Simulation summary

isolated Pb adatom on the clean (010) surface of NiSi (space group Pnma, shortest axis b)
functional: r2SCAN+rVV10
remark: this method missed its lab check on barriers; probably depends on the cell's size; the thin slab distorts; the surface is metastable, as it has a lower form
second-lowest directional hopping barrier for surface diffusion: 0.676 eV

a single B adatom on Mo(211)
functional: RPBE
remark: the same calculation in r2SCAN+rVV10 missed its lab check on barriers; the saddle lies beneath the surface
second-lowest directional hopping barrier for surface diffusion: 1.685 eV